a 4-atom Zn cluster on α-cristobalite SiO2(101) with 4.9 single silanols per nm², lowest heaped or upright form | r2SCAN+rVV10 | shortest Zn-Zn distance within the cluster 2.49 Å | shortest distance to a surface O atom 2.26 Å | net Bader charge on the cluster 0.10 e | net Hirshfeld spin moment on the cluster 0.0 μB | adhesion energy against the free cluster frozen in this shape (positive if bound) 0.56 eV
bare Mo(110), surface Mo atom (bonded to 10 Mo, and to N of the adsorbate; 0.1 Å above the adsorbate-free surface's top heavy atom) beside intact adsorbed tBuNH2, coverage 0.89 per nm² | r2SCAN+rVV10 | shortest bond length Mo-Mo 2.73 Å | longest bond length Mo-Mo 3.17 Å | bond length Mo-N (to the adsorbate) 2.32 Å